First-principles data

Formula & System & Method & Remark & Result \\
\hline
S + Rh system (two neutral atoms in free space) & most stable electronic state found, E = 0 for the dissociated atoms & scalar-relativistic LDA & not checked against measurements & interaction energy at a separation of 0.25 Å 7755.6 eV; interaction energy at a separation of 0.3 Å 5125.6 eV; interaction energy at a separation of 0.35 Å 3564.5 eV; interaction energy at a separation of 0.4 Å 2495.9 eV; interaction energy at a separation of 0.45 Å 1781.0 eV; interaction energy at a separation of 0.5 Å 1304.9 eV \\
Br + Hg system (two neutral atoms in free space) & most stable electronic state found, E = 0 for the dissociated atoms & scalar-relativistic MP2 & not checked against measurements & interaction energy at a separation of 1.1 Å 150.2 eV; interaction energy at a separation of 1.2 Å 96.14 eV; interaction energy at a separation of 1.3 Å 62.19 eV; interaction energy at a separation of 1.4 Å 40.36 eV; interaction energy at a separation of 1.5 Å 26.08 eV; interaction energy at a separation of 1.6 Å 16.62 eV \\
an isolated pair of neutral Ne and Hg atoms & lowest electronic state found, relative to the separate atoms & scalar-relativistic LDA & not checked against measurements & interaction energy at a separation of 0.25 Å 7679.2 eV; interaction energy at a separation of 0.3 Å 4926.5 eV; interaction energy at a separation of 0.35 Å 3316.5 eV; interaction energy at a separation of 0.4 Å 2323.0 eV; interaction energy at a separation of 0.45 Å 1669.7 eV; interaction energy at a separation of 0.5 Å 1219.7 eV \\
Mn + Cs system (two neutral atoms in free space) & most stable electronic state found, E = 0 for the dissociated atoms & scalar-relativistic MP2 & not checked against measurements; less sure, as one determinant describes the pair poorly & interaction energy at a separation of 1.8 Å 6.975 eV; interaction energy at a separation of 2 Å 5.234 eV; interaction energy at a separation of 2.2 Å 3.086 eV; interaction energy at a separation of 2.4 Å 2.076 eV; interaction energy at a separation of 2.6 Å 1.604 eV \\